DFT results

SevenNet-l3i5 (machine-learned potential) gives SnGe3O8 (space group P2) a V/N of 10.2 Å^3/atom. DFT-PBE predicts that the (010) surface of orthorhombic PtSi (space group Pnma) (3.6 Å film) has a nearest-neighbor distance averaged over all atoms of 2.441 Å, a height difference between the highest and lowest nuclei in the film of 2.624 Å and a shortest interatomic distance of 2.441 Å. DFT-PBEsol predicts that Ti$_2$NbVO$_8$ (space group C222, no. 21) has a V/N of 11.6 Å^3/atom. HSE06@PBE gives an ultrathin sheet of AlCl3 (space group C2/m) (N = 2 layers) a theoretical bandgap of 6.88 eV. PBE+D3(BJ) gives a free-standing 2D crystal of 1T-SnSSe (N = 2 layers) (remark: doubtful) an electron affinity (EA) of 5.07 eV. DFT (LDA) gives BPS4 (space group I-4) an effective mass of electrons of 1.43 mₑ. DFT-PBE predicts that N$_{\mathrm{O}}$ (site 2 of 3) in Ta$_2$O$_5$ (ditantalum pentoxide) (space group Cmmm, no. 65) (dopant: N, 20%) (remark: doubtful) has a b of 13.25 Å. MACE-MPA-0 (machine-learned potential) predicts that the (11-20) surface of TaNbFe$_4$Al$_2$ (space group R-3m, no. 166) (slab thickness = 10.4 Å) has a surface energy σ of 2.15 J/m2. DFT (LDA) gives a sheet of Hf2TiS6 (space group C2/m) (1 layer) an electron affinity (EA) of 5.85 eV. DFT-PBEsol gives Vac$_{\mathrm{F}}^{0}$ (site 1 of 3) in MnFe$_3$F$_8$ (space group Cmmm, no. 65) (pure-element reservoirs, 24-atom supercell) (remark: not the ground state; doubtful) a formation enthalpy of 4.36 eV. DFT-PBE gives the (11-20) surface of YAlO$_3$ (yttrium monoaluminate) (space group R-3c, no. 167) (slab thickness = 10.6 Å) a theoretical minimum direct band gap of 4.004 eV. MACE-MPA-0 (machine-learned potential) predicts that Cd$_{\mathrm{Al}}$ in hcp aluminium (1/48 substitution) has a substitution energy of 0.59 eV. vdW-DF-cx gives VCoB$_2$ (space group I-4m2, no. 119) (remark: doubtful: it includes the strain energy of another functional's geometry) a formation energy per atom of -0.64 eV/atom. DFT-PBEsol gives As substituting for Sn (site 2 of 4) in AgAuNi4Sn4 (space group Pm) (12.5% As) a D(E) averaged from about 0.4 eV below to about 0.4 eV above E$_F$ of 0.376 states/eV per atom. DFT-PBE predicts that H$_{\mathrm{O}}$ (site 3 of 3) in Ba$_3$Ti$_2$O$_7$ (space group Fmm2, no. 42) (1/14 substitution) (remark: doubtful: the moment doesn't fit the electron count, so bands are partly filled on this k-mesh) has a total magnetic moment per cell of 0.712 μB and a maximum spin magnetic moment on a single atom of 0.164 μB. DFT-PBEsol predicts that the (110) surface of cubic scandium(III) nitride (slab thickness = 7.9 Å) has a surface energy σ of 3.05 J/m2. DFT-PBE gives the (110) surface of half-Heusler LiInSn (space group F-43m) (4.7 Å film) a theoretical bandgap of 0.38 eV. DFT-PBE predicts that Vac$_{\mathrm{Ga}}^{0}$ in spinel zinc gallium oxide (space group Fd-3m, no. 227) (28 atoms/cell) has a theoretical widest band gap in the vicinity of the Fermi level of 1.801 eV and a theoretical highest occupied to lowest unoccupied eigenvalue gap of 0.000 eV. DFT-r2SCAN gives Vac$_{\mathrm{Ge}}^{0}$ (site 2 of 2) in Ge$_3$SiO$_8$ (space group C2, no. 5) (pure-element reservoirs, 24-atom supercell) a formation enthalpy of 11.96 eV. r2SCAN+D3(BJ) predicts that a free-standing 2D crystal of BiSbI$_6$ (space group P312, no. 149) (number of layers: 1) has an ionization energy of 6.44 eV. DFT-r2SCAN predicts that As substituting for C in Si7C (space group R3) (1 in 4) has an a-axis lattice constant of 8.964 Å, a lattice parameter c of 5.662 Å, a mean dopant–neighbour distance over the 4 closest atoms of 2.434 Å and a relative change in volume per atom of 3.493 %. LAK gives TaZrTi2Ge4Si4 (space group C222, #21) (remark: doubtful: it includes the strain energy of another functional's geometry) a formation energy referenced to the F222 phases of TiTaGe$_2$Si$_2$ and TiZrGe$_2$Si$_2$ of -2.508 meV/atom. DFT (LDA) gives Li$_{\mathrm{Cu}}$ in MoIrCuAl$_6$ (space group Cm, no. 8) (1/4 substitution) a D(E) averaged from about 0.4 eV below to about 0.4 eV above E$_F$ of 0.451 states/eV per atom. DFT (LDA) predicts that S$_{\mathrm{Pt}}^{0}$ (next to 6 S) in PtSTe (space group P-3m1, no. 164) (24 atoms/cell) has a D(E) averaged from about 0.4 eV below to about 0.4 eV above E$_F$ of 0.378 states/eV per atom.